PBEsol gives ordered Ga0.5Al0.5Sb(11-20) in R3m, No. 160 (13.0 Å thick film) a conduction band minimum below the vacuum level of 4.15 eV. MEAM (force field) predicts that L10 CuNi has a bulk modulus B of 165 GPa. PBE predicts that Li2AgCu2Cl5 in C2/m, No. 12 has an average electron effective mass of 0.38 mₑ. HSE06@PBE gives a 2D sheet of Sn2SiGeSe2S6 a computed bandgap energy of 1.20 eV.